NaBa4Ta3O12 (Im-3m), +4.5% shear strain between [110] and [001] | r2SCAN+rVV10 (remark: doubtful: the result may have an error that comes from the set-up or the analysis) | mh* (harmonic average over directions): 1.075 m_0
Hf3IrPdIn3 (P-6), +2% biaxial strain in the (11-20) plane | LDA (VWN) | near-Fermi-level density of states (DOS, window half-width ≈ 0.2 eV): 0.401 states/eV per atom
CsK2TlCl4 (P2/m), +1.5% biaxial strain in the (010) plane | TASK | strong-absorption onset (α = 10 μm⁻¹): 6.458 eV | reflectivity at 589 nm: 4.774 % | refractive index n (λ = 589 nm): 1.559 | extinction coefficient at 589 nm: 0.000 | refractive index n (λ = 193 nm): 2.048 | extinction coefficient at 193 nm: 0.115
Ba4Mg3Cd (P4/mmm) | HSE | lowest ω_opt(Γ) (< 0 if imaginary): 37.87 cm⁻¹